DFT results

compound	case	method	shortest bond from adsorbate Hf to surface P [Å]	shortest bond from adsorbate N to surface In [Å]	largest change in Hf-N bond length on adsorption [Å]	largest change in C-N bond length on adsorption [Å]
Hf(NMe2)4 adsorbed on bare InP(110)	coverage 0.68 per nm², intact	r2SCAN+rVV10	2.84	2.29	0.160	0.028